Simulation summary

According to rev-vdW-DF2//r2SCAN+rVV10, the removal of one surface atom as RhBr2(g) on clean Rh(111) surface after uptake of 16.1 Br atoms/nm² (0.75 nm² slab cell) (remark: not checked against measurements; a rebuilt layer, which a real surface needn't reach; an upper bound; r2SCAN+rVV10's magnetism here may be an artefact) has an energy cost of removal at the easiest site found, with any ligands abstracted from the surface of 3.35 eV.

According to RPBE//r2SCAN+rVV10, the removal of one surface atom as Nb(g) on clean Nb(110) surface after uptake of 26.1 O atoms/nm² (0.92 nm² slab cell) (remark: not checked against measurements; a rebuilt layer, which a real surface needn't reach; an upper bound) has an energy cost of removal at the easiest site found, with any ligands abstracted from the surface of 7.83 eV.

According to HSE06//r2SCAN+rVV10, the removal of one surface atom as GeCl(g) on Ge(100)-(2×1):Cl (one Cl per dimer atom) with 3.1 O per nm² adsorbed (1.28 nm² slab cell) (remark: not checked against measurements; a rebuilt layer, which a real surface needn't reach; an upper bound) has an energy cost of removal at the easiest site found, with any ligands abstracted from the surface of 3.76 eV.

According to rev-vdW-DF2//r2SCAN+rVV10, the removal of one surface atom as GeBr(g) on initially adsorbate-free p(2×2) buckled-dimer Si0.5Ge0.5(100), bearing 9.8 adsorbed Br atoms per nm² (1.23 nm² slab cell) (remark: not checked against measurements; a rebuilt layer, which a real surface needn't reach; an upper bound; one random arrangement of the alloy) has an energy cost of removal at the easiest site found, with any ligands abstracted from the surface of 4.05 eV.

According to RPBE//r2SCAN+rVV10, the removal of one surface atom as SrCl2(g) on tetragonal SrTiO3(001) with a SrO top layer, originally bare, after O-to-Cl substitution of 0.8 O per nm² at 2 Cl per replaced O (1.21 nm² slab cell) (remark: not checked against measurements; an upper bound) has an energy cost of removal at the easiest site found, with any ligands abstracted from the surface of 4.29 eV.

According to r2SCAN+rVV10, the removal of one surface atom as W(g) on initially bare W(110), after adsorbing 1.2 I per nm² (0.85 nm² cell) (remark: not checked against measurements; an upper bound) has an energy cost of removal at the easiest site found, with any ligands abstracted from the surface of 9.82 eV.

At the rev-vdW-DF2//r2SCAN+rVV10 level, the removal of one surface atom as LaF3(g) on rearranged form of fluorinated hexagonal La2O3(0001), with F, after replacing 2.5 O per nm² by 2 F each (1.20 nm² slab cell) (remark: not checked against measurements; a rebuilt layer, which a real surface needn't reach; an upper bound) shows an energy cost of removal at the easiest site found, with any ligands abstracted from the surface of 4.24 eV.

According to r2SCAN+rVV10, the removal of one surface atom as NF3(g) on ZrN(100) from a bare start, with 7.2 N per nm² substituted, each by 3 F (0.84 nm² slab cell) (remark: not checked against measurements; a rebuilt layer, which a real surface needn't reach; an upper bound) has an energy cost of removal at the easiest site found, with any ligands abstracted from the surface of 18.58 eV.

At the rev-vdW-DF2//r2SCAN+rVV10 level, the removal of one surface atom as WO2F2(g) on pristine monoclinic WO3(001) slab after swapping 3.7 O atoms per nm² for 2 F atoms each (1.08 nm² slab cell) (remark: not checked against measurements; a rebuilt layer, which a real surface needn't reach; an upper bound) shows an energy cost of removal at the easiest site found, with any ligands abstracted from the surface of 3.51 eV.

According to rev-vdW-DF2//r2SCAN+rVV10, the removal of one surface atom as GaF3(g) on GaAs (110) surface, bare before adsorption, with 17.7 × 10¹⁴ F atoms/cm² adsorbed (1.35 nm² slab cell) (remark: not checked against measurements; a rebuilt layer, which a real surface needn't reach; an upper bound) has an energy cost of removal at the easiest site found, with any ligands abstracted from the surface of 2.67 eV.

According to rev-vdW-DF2//r2SCAN+rVV10, the removal of one surface atom as InCl3(g) on initially bare In0.5Ga0.5As(110), after adsorbing 16.5 Cl per nm² (1.46 nm² cell) (remark: not checked against measurements; a rebuilt layer, which a real surface needn't reach; an upper bound; the alloy is an ordered stand-in) has an energy cost of removal at the easiest site found, with any ligands abstracted from the surface of 1.42 eV.

According to rev-vdW-DF2//r2SCAN+rVV10, the removal of one surface atom as Nb(g) on initially bare NbN(100) with 10.3 N per 100 Å² replaced by O (0.78 nm² slab cell) (remark: not checked against measurements; a rebuilt layer, which a real surface needn't reach; an upper bound) has an energy cost of removal at the easiest site found, with any ligands abstracted from the surface of 8.40 eV.